| compound | space group | functional | second-order elastic constant C33 [GPa] | second-order elastic constant C44 [GPa] | direction-averaged Drude plasma frequency [eV] | in-plane Drude plasma frequency [eV] | ħω_p,c [eV] | direction-averaged ρλ [10⁻¹⁶ Ω m²] |
|---|---|---|---|---|---|---|---|---|
| Nb2TaC3 | P-3m1, No. 164 | DFT (r2SCAN) | 566.7 | 250.0 | 7.147 | 7.190 | 7.061 | 8.147 |